| Formula | System | Functional | Remark | ⁶⁷Zn quadrupolar coupling constant C_Q [MHz] |
|---|---|---|---|---|
| amorphous InGaZnO<sub>4</sub> with a low mass density of 4.75 g cm⁻³ | Zn atom (bonded to 4 O; 3.88 Å from the defect) at interstitial H (charge +1; as a hydroxyl; nearest metals In at 2.6 Å, In at 2.6 Å, In at 3.0 Å, Ga at 3.0 Å and Zn at 3.3 Å) | HSE06 on r2SCAN geometries | such values missed their lab check; a learned potential made the glass | -28.1 |